DFT results

According to DFT (r2SCAN), Sc2IrSn (space group P4/mmm) has a shortest Sc–Ir bond length of 2.78 Å and a shortest Sn–Sn distance of 3.14 Å.
According to DFT (r2SCAN), CaYNi2In4 (space group Amm2) has a stiffness coefficient c44 of 34.6 GPa, a stiffness coefficient c55 of 45.9 GPa and a stiffness coefficient c66 of 70.0 GPa.
According to DFT (r2SCAN), SrAuIn6 (space group P4/mmm) has a shortest In–In distance of 2.76 Å, a shortest Au–In bond length of 2.88 Å and a shortest Sr–In bond length of 3.70 Å.
At the DFT (r2SCAN) level, ScTiZn2 (space group Fm-3m) shows an atomic volume of 17.0 Å3/atom.
At the DFT (r2SCAN) level, Mg4Ga2N (space group I4_1/amd) shows a stiffness coefficient c11 of 157 GPa, a stiffness coefficient c12 of 33.6 GPa, a stiffness coefficient c13 of 40.5 GPa, a stiffness coefficient c33 of 125 GPa, a stiffness coefficient c44 of 70.5 GPa and a stiffness coefficient c66 of 65.1 GPa.
At the r2SCAN+U level, CuMgMn3O8 (space group C2/m) shows an E_f of -1.85 eV atom⁻¹.
At the DFT (r2SCAN) level, LaPt2GeSi (space group P4/nmm) shows a total DOS at the Fermi energy calculated with SOC of 0.51 per eV per atom.
According to DFT (r2SCAN), Mg2Ru5GaP2 (space group P4/mbm) has a mean ε2 over 800–2500 nm (interband only, no Drude term) of 21.